The (11-20) surface of LaPt4CuGa2 (space group R-3m) (10.6 Å film) was studied in DFT-HSE06, where its calculated E$_{gap}$ equals 0.00 eV. Ca$_3$CdZn$_2$N$_2$As$_2$ (space group Pm, monoclinic) was studied in DFT-r2SCAN, where its m$_h$* (harmonic average over directions) equals 0.151 mₑ. Within DFT (LDA), zirconium(IV) sulfide (ZrS$_2$) (space group Fd-3m, cubic) is found to have a volume per atom of 22.0 Å³ per atom. VWCr$_2$ (110) (space group Fm-3m, cubic) (thickness t = 6.2 Å) was studied in DFT-PBEsol, where its specific surface energy equals 3.55 J/m². Within DFT-HSE06, the (110) surface of Ga3As2Sb (space group Cmc21) (4.0 Å film) is found to have a calculated E$_{gap}$ of 2.38 eV. A neutral N interstitial in PdIn2 (space group I4/mcm) (24-atom cell) was studied in optB88-vdW, where its D(E) averaged from about 0.4 eV below to about 0.4 eV above E$_F$ equals 0.393 states/eV per atom. Zn$_{Co}$ (site 3 of 4) in Ta$_2$Nb$_2$RuCo$_7$ (space group C2/m, monoclinic) (1 in every 21 substituted) was studied in DFT-r2SCAN (remark: doubtful), where its total spin magnetic moment of the cell equals 35.94 μB. UHg2 (space group P6/mmm) was studied in DFT-r2SCAN, where its magnetic moment equals 1.11 Bohr magnetons per atom. Within DFT-PBEsol, neutral Co$_{V}$ in CaCo$_3$V$_4$O$_{12}$ (space group Im-3, cubic) (40-site supercell, all Δμ = 0 relative to the elemental phases) (remark: doubtful) is found to have an energy of formation of 3.36 eV. Within DFT-PBEsol, the (110) surface of CaSbO4 (space group P-1) (11.4 Å film) is found to have a calculated min. direct gap of 2.366 eV. CdHgZnTe$_3$ (11-20) (space group P3m1, trigonal) (thickness t = 9.0 Å) was studied in DFT-PBEsol, where its conduction band minimum below the vacuum level equals 3.96 eV. HfPdZn$_4$ (space group P4/mmm, tetragonal) was studied in DFT-r2SCAN, where its ΔE$_f$ equals -0.28 eV/atom. A neutral Ge vacancy in SnGeSi (space group I-4m2) (30-atom cell, from the pure elements) was studied in DFT-r2SCAN, where its energy of formation equals 2.48 eV. Neutral V$_{Zn}$ in ordered Cd$_{0.75}$Zn$_{0.25}$S$_{0.5}$Te$_{0.5}$ (space group P3m1, trigonal) (32-site supercell, all Δμ = 0 relative to the elemental phases) was studied in BEEF-vdW, where its energy of formation equals 2.47 eV. Within r2SCAN+rVV10, NaHg$_5$S$_6$ (space group P1, triclinic) (near pair) is found to have a closest separation of the Na atom pair of 3.676 Å. Neutral V$_{Cd}$ (site 2 of 2) in MgCd$_2$Zn$_3$Se$_6$ (space group P3m1, trigonal) (36-atom host supercell) was studied in rMS-RPBEl (remark: doubtful: the moment doesn't fit the electron count, so bands are partly filled on this k-mesh), where its total spin magnetic moment of the cell equals 0.795 μB and its max. atomic spin moment m$_s$ equals 0.119 μB. Within DFT (LDA), neutral Cu$_{i}$ in scandium sesquitelluride (Sc$_2$Te$_3$) (space group P-1, triclinic) (30-atom host supercell) is found to have a calculated energy of the lowest unoccupied state relative to the highest occupied state of 0.000 eV. Within DFT (LDA), NaCl-type plutonium telluride (110) (thickness t = 10.9 Å) is found to have a D(E) averaged from about 0.2 eV below to about 0.2 eV above E$_F$ of 4.592 states/eV per atom, an electron spin polarization in an energy window around E$_F$ of 94.29 % and a max. atomic spin moment m$_s$ of 5.319 μB. Within HISS, neutral H$_{i}$ in Ti$_2$Ir$_9$Ni (space group P4/mmm, tetragonal) (48-atom host supercell) is found to have a D(E) averaged from about 0.4 eV below to about 0.4 eV above E$_F$ of 0.528 states/eV per atom. Within r2SCAN+rVV10, Al$_{Ge}$ in Sr$_3$Ga$_3$Ge$_2$TaO$_{14}$ (space group P321, trigonal) (1 in every 4 substituted) is found to have a calculated maximum bandgap in the neighbourhood of the Fermi energy of 4.309 eV and a calculated energy of the lowest unoccupied state relative to the highest occupied state of 0.000 eV. Within DFT (LDA), La$_2$InGe (space group Amm2, orthorhombic) (remark: doubtful: it includes the strain energy of another functional's geometry) is found to have a ΔE$_f$ of -0.67 eV/atom. A 2D sheet of ordered GaTe$_{0.5}$Se$_{0.5}$ (space group C2/m, monoclinic) (3-layer-thick film) was studied in r2SCAN+rVV10, where its ionization potential equals 5.24 eV. Within DFT-r2SCAN, La$_2$Au$_4$Ga$_3$Sb (space group P-4m2, tetragonal) is found to have a lattice parameter a of 4.457 Å and a lattice constant c of 11.03 Å. CdZn2S3 (space group R3m) was studied in r2SCAN+D4, where its ΔE$_f$ equals -0.95 eV/atom.